DFT results

Calculations on Al_Ru at the RuAl(110)/α-quartz SiO₂(0001) coincidence interface with O-terminated SiO₂ (one antisite atom per 1.26 nm², matched at 10:6 surface cells, rotated by 0°, SiO2 strained by 1.1% and -1%) with r2SCAN (remark: not checked against measurements; an idealized interface, with no sites tried inside the SiO2; the partner has distorted; the host has moments that may be an artifact; the interface was relaxed in a higher electronic state; the conductor would break within itself first; the fracture surfaces are metastable; the bare oxygen-rich face may have a lower form) yield a free-surface segregation energy in RuAl, antisite on the RuAl fracture surface, referenced to a bulk substitutional site (negative if bound) of -1.95 eV.